Calculations on Tl5In3Te4 (space group P3m1) with mBEEF (remark: doubtful: it includes the strain energy of another functional's geometry) yield an In2Te–Tl2Te mixing energy (P-3m1 endmembers as reference) of 8.676 meV per atom.
Calculations on Tl7InTe4 (space group P3m1) with r²SCAN yield an In2Te–Tl2Te mixing energy (P-3m1 endmembers as reference) of 0.488 meV per atom.